Crystal & Symmetry & System & Functional & Remark & Result \\
\hline
CdMg4S3Se2 & R3m & - & DFT (PBEsol) & without LO-TO splitting & highest zone-center phonon frequency 381 cm⁻¹ \\
RuBC & P-6m2 & fixed FeBC cell & DFT (PBE) & - & density of states within about 0.2 eV of the Fermi level 0.780 states/eV per atom; mean Fermi velocity 3.932 10⁵ m/s \\
CaF2-type nickel disilicide & - & - & GFN1-xTB (tight binding) & without LO-TO splitting & highest zone-center phonon frequency 184 cm⁻¹ \\
Zn4InScO7 & P63/mmc & - & DFT (PBEsol) & doubtful: it includes the strain energy of another functional's geometry & formation energy -1.8 eV per atom \\
MoWS4 & - & sheet & DFT (r2SCAN) & - & ionization potential 6.0 eV \\
Ga2Al4As3Sb3 & Cm & [100]–[010] shear strain: +2.25% & MACE-MPA-0 (machine-learned potential) & - & energy relative to the unstrained cell 1.583 meV/atom; shear stress 0.852 GPa \\
FeNiSi2 & Pmn21 & -4.5% isotropic strain within the (001) plane & DFT (PBEsol) & - & volume 11 Å³ per atom \\
PdNi3GeSi & Pmma & - & DFT (PBE) & - & formation energy -0.4 eV per atom \\
TaRu6N7 & R-3 & fixed TaNb6N7 cell & DFT (PBEsol) & - & mean distance to the nearest neighbour 1.958 Å; mean distance from the Ru site to its 6 nearest neighbours 2.243 Å \\
AuCuSnBi & Pmm2 & - & r2SCAN+D3(BJ) & doubtful: it includes the strain energy of another functional's geometry & formation energy 0.0 eV per atom \\
SnPtS2Se2 & - & sheet & DFT (PBEsol) & - & hole mass (harmonic mean over directions) 0.497 m_e \\
LiBiPb2O6 & P4/mmm & - & DFT (r2SCAN) & - & formation energy -0.9 eV per atom \\
orthorhombic SiSe2 & Ibam & -1.5% biaxial strain in the (100) plane & GLLB-SC & - & hole mass (harmonic mean over directions) 1.388 m_e \\
ordered Ta0.25Nb0.75P & Cc & Cc atomic arrangement with 50% mixed pairs & DFT (PBEsol) & - & energy relative to the C2 order 0.201 meV/atom \\
Ga3Al2PAs4 & R3m & - & GFN1-xTB (tight binding) & - & volume 23 Å³ per atom \\
Sn2TiN2O & I4/mmm & - & DFT (PBEsol) & - & volume 13 Å³ per atom \\